First-principles data

PBE0 gives the Mg-Sr pair (Mg_{Hf}–Sr_{Hf}) in ferroelectric orthorhombic hafnia (remark: the host may rearrange around Mg_Hf–Sr_Hf(0); the host may rearrange around Mg_Hf(0)) a binding energy Eb for (Mg_{Hf}–Sr_{Hf})^0 from Mg_{Hf}^0 + Sr_{Hf}^0 (energy released on pairing) of 1.87 eV.